Computed values

* spinel MgRh2O4 in Fd-3m: PBEsol unit-cell edge length a 8.563 Å; vs measured: a = 8.51 Å (spinel)
* SnSi₂Ge₃ in Cm, Sb at the Sn position (Sb(Sn)), 1 in 5: PBEsol unit-cell edge length a 7.024 Å, b-axis lattice constant 12.19 Å, lattice constant c 4.038 Å, average distance from the impurity site to the 4 nearest atoms 2.666 Å, per-atom volume change ΔV/V0 0.311 %
* MoRh in R3̄m, under -1% of biaxial strain in the (0001) plane ({111} on the underlying cubic axes): PBEsol unit-cell edge length a 2.694 Å, lattice constant c 13.51 Å
* Co, thin film exposing the (001) face, about 12 Å thick: PBE unit-cell edge length a 2.489 Å, average nearest-neighbor distance 2.466 Å, thickness excluding van der Waals radii 10.52 Å
* SnGeSi₃ in R3m: PBEsol unit-cell edge length a 4.029 Å, lattice constant c 49.50 Å
* ZnCr2S4 in I41/amd, Mg substituting for Zn, 1 in 4: PBE unit-cell edge length a 7.123 Å, lattice constant c 10.08 Å, average distance from the impurity site to the 4 nearest atoms 2.423 Å, per-atom volume change ΔV/V0 1.233 %
* IrPtO₄ in Cmmm, Cl at the O position (Cl(O)) (next to 1 Ir and 2 Pt), 1 in 16: PBEsol unit-cell edge length a 6.336 Å, b-axis lattice constant 6.598 Å, lattice constant c 3.226 Å, average distance from the impurity site to the 3 nearest atoms 2.161 Å, per-atom volume change ΔV/V0 4.387 %
* brookite TiO₂ in Pbca: PBEsol unit-cell edge length a 5.120 Å, b-axis lattice constant 9.173 Å, lattice constant c 5.444 Å, calculated density 4.150 g/cm³, average nearest-neighbor distance 1.876 Å, closest atom–atom distance 1.858 Å; vs measured: a = 9.19 Å (oP24, on the paper's own axes), density 4.12 g/cm³ (brookite, X-ray)
* WMoSTe₃ in P3m1, P at the S position (P(S)), 1 in 4: rev-vdW-DF2 unit-cell edge length a 3.450 Å, lattice constant c 13.50 Å, average distance from the impurity site to the 3 nearest atoms 2.445 Å, per-atom volume change ΔV/V0 -0.416 %
* Mg3CdS4 in R3m, under -1.5% of biaxial strain in the (111) plane: PBEsol unit-cell edge length a 7.929 Å, lattice constant c 9.987 Å
* wurtzite AlP, Sb at the P position (Sb(P)), 1 in 18: PBEsol unit-cell edge length a 3.890 Å, lattice constant c 6.389 Å, average distance from the impurity site to the 4 nearest atoms 2.580 Å, per-atom volume change ΔV/V0 1.943 %
* MoWO₆ in P4mm: PBEsol unit-cell edge length a 5.304 Å, lattice constant c 3.963 Å
* ZrTi2N3 in P-3m1, Sn substituting for Ti, 1 in 8: PBE unit-cell edge length a 3.130 Å, lattice constant c 7.617 Å, average distance from the impurity site to the 6 nearest atoms 2.198 Å, per-atom volume change ΔV/V0 3.067 %
* YScN₂ in Pmmn: r2SCAN unit-cell edge length a 3.318 Å, b-axis lattice constant 4.735 Å, lattice constant c 6.663 Å
* Zr₃Sn₃N₈ in R3̄m: PBE unit-cell edge length a 6.466 Å, lattice constant c 15.96 Å
* GaB₂As₃ in P3m1, Cd at the B position (Cd(B)) (site 1 of 4), 1 in 16: r2SCAN unit-cell edge length a 3.612 Å, lattice constant c 18.08 Å, average distance from the impurity site to the 4 nearest atoms 2.474 Å, per-atom volume change ΔV/V0 2.814 %